crystal, space group, theory, thermoelastic relaxation strength at 300 K (HSE06) [parts per thousand]
orthorhombic LaSi3N5, No. 19, derived from first-order quasi-harmonic phonons in HSE06 (with r²SCAN's k-mesh correction), 3.36
cubic Mg4B6O12Te, No. 217, derived from first-order quasi-harmonic phonons in HSE06 (with r²SCAN's k-mesh correction), 1.37